DFT results

| crystal | symmetry | system | method | theoretical energy gap of the cell's light-absorbing material [eV] | lab value |
|---|---|---|---|---|---|
| AsGa4P3 | P-43m | - | HSE06, with r2SCAN's spin-orbit correction | 1.90 | GaP0.75As0.25 (alloy, F-43m): band gap 2.12 eV (300 K, indirect, single-crystal epitaxial film, optical measurement) |
| Ag2S2Sr | I41/amd | light: 405, lifetime: 1, gap: HSE06, bands: semilocal | HSE06, with r2SCAN's spin-orbit correction | 2.99 | - |
| zinc telluride | R3m | light: 520, lifetime: 1, gap: HSE06, bands: semilocal | HSE06, with r2SCAN's spin-orbit correction | 2.18 | ZnTe (F-43m): band gap 2.26 eV (298 K) |
| BeIn4Te9Zn2 | C2 | light: sun, lifetime: 1, gap: HSE06, bands: semilocal | HSE06, with r2SCAN's spin-orbit correction | 1.37 | - |